r²SCAN+SOC gives the (100) surface of CdHg2SeTe2 (Cmc21) (13.5 Å film) (remark: doubtful: it includes the strain energy of another functional's geometry) a surface energy per unit area of 0.12 J m⁻².
DFT-r2SCAN gives Ta5Ga2C3 (R-3m) a formation enthalpy of -0.65 eV atom⁻¹.